r²SCAN run on delafossite copper indium oxide [R-3m] finished: ⟨ε∞⟩ = 5.00, average total dielectric constant (electronic + ionic) = 8.1, mean polar phonon frequency = 61 meV, mean phonon frequency = 39 meV
HSE06+SOC run on Mg2SiO4 [Cmc21], holes finished: thermopower S with 1e+18 carriers/cm³ at 300 K = 716 μV/K, thermopower S with 1e+19 carriers/cm³ at 300 K = 518 μV/K, thermopower S with 1e+20 carriers/cm³ at 300 K = 323 μV/K, thermopower S with 1e+21 carriers/cm³ at 300 K = 142 μV/K
r²SCAN run on epsilon-Ti2N [P42/mnm], Ti 2p core level, reference: titanium, in space group 194 finished: binding energy relative to the Fermi level = 453.94 eV, BE shift = 0.14 eV, ΔBE (initial-state contribution) = 0.00 eV, screening contribution to ΔEB = 0.13 eV
r²SCAN run on marcasite-type RuTe2 [Pnnm] finished: specific heat at constant volume at 298 K = 0.199 J g⁻¹ K⁻¹
r²SCAN run on TiP2S6 [Fdd2], 300 K finished: median vg (heat carriers, lowest-κ direction) = 1.3 km/s, median τph (heat carriers, lowest-κ direction) = 17 ps
r2SCAN+SOC run on KHgSb [P63/mmc] (remark: The undoped crystal's own electrons and holes change the coefficient by 10 μV/K or more up to 10¹⁹ per cm³ at 300 K, up to 10²⁰ at 600 K and up to 10²⁰ at 900 K, and the second set's often at heavier doping and lower temperature too. Those values, of which some even have their sign reversed, hang on the gap, and on giving electrons and holes the same relaxation time. r2SCAN usually makes a gap too narrow. HSE06 gives these bands a gap of 0.29 eV) finished: Seebeck coefficient at zero doping and T = 300 K = -160 μV/K, Seebeck coefficient at zero doping and T = 600 K = -116 μV/K, Seebeck coefficient at zero doping and T = 900 K = -102 μV/K
r²SCAN run on Sc3InN2 [P63/mmc] finished: √⟨u²⟩ per Cartesian component for Sc at 0 K = 0.040 Å, √⟨u²⟩ per Cartesian component for In at 0 K = 0.039 Å, √⟨u²⟩ per Cartesian component for N at 0 K = 0.053 Å
r2SCAN+U run on Mg2MnSnO6 [R3], at 600 K finished: lattice contribution to the thermal conductivity along a within one grain of size 100 nm = 4.4 W/(m·K), b-axis lattice thermal conductivity of a single 100 nm grain = 4.4 W/(m·K), phonon thermal conductivity in the c direction inside one 100 nm grain = 4.5 W/(m·K)
r²SCAN run on Mo3B [Cmcm] finished: ħΩ_p = 4.4 eV, Fermi velocity vF (rms) = 0.39 ×10⁶ m/s, density of states at the Fermi level for both spins = 0.63 per eV per atom, λ = 0.86, λtr = 0.85, phonon energy at 50% of the integrated transport EPC strength λtr = 19 meV
r²SCAN run on LaCrOS2 [Pnma] finished: convex hull distance ΔE_hull = 0.0 meV atom⁻¹, cohesive energy = 5.52 eV atom⁻¹, theoretical density = 5.09 g/cm3
r2SCAN+U run on CaMg30VO32 [P4/mmm] finished: root mean square atomic displacement (Ca, ∥ c, 298 K) = 0.056 Å, rms thermal displacement of Ca atoms normal to the c axis at 298 K = 0.056 Å, root mean square atomic displacement (Mg, ∥ c, 298 K) = 0.064 Å, rms thermal displacement of Mg atoms normal to the c axis at 298 K = 0.064 Å, root mean square atomic displacement (V, ∥ c, 298 K) = 0.054 Å, rms thermal displacement of V atoms normal to the c axis at 298 K = 0.053 Å
r²SCAN run on Hf3Si2 [P4/mbm] finished: Hf-projected mean phonon frequency = 127 1/cm, Si-projected mean phonon frequency = 325 1/cm
r²SCAN run on Nb2Co2InSb [I-42d] finished: √⟨u²⟩ per Cartesian component for Nb at 0 K = 0.033 Å, √⟨u²⟩ per Cartesian component for Co at 0 K = 0.037 Å, √⟨u²⟩ per Cartesian component for In at 0 K = 0.033 Å, √⟨u²⟩ per Cartesian component for Sb at 0 K = 0.031 Å
r²SCAN run on ZnAs2 [I4122] finished: band center of the strongest IR absorption = 194 1/cm, infrared intensity IIR of the strongest IR-active phonon = 182 km/mol, ΣI_IR = 487 km/mol, highest polar LO phonon frequency = 250 1/cm
r2SCAN+SOC run on CdZn4Te4S [Imm2], conduction electrons finished: thermopower S with 1e+18 carriers/cm³ at 900 K = -383 μV/K, thermopower S with 1e+19 carriers/cm³ at 900 K = -199 μV/K, thermopower S with 1e+20 carriers/cm³ at 900 K = -91 μV/K
r2SCAN+U run on AgNi(SO4)2 [P-1] (remark: without LO-TO splitting) finished: highest phonon wavenumber at q = 0 (without LO–TO splitting) = 1217 1/cm